SbBO3 (P213, cubic)
functional: DFT-PBE
ρ: 2.32 g/cm^3
decomposition energy ΔEd (compound minus competing phases): -5 meV per atom
E_coh per atom: 5.52 eV per atom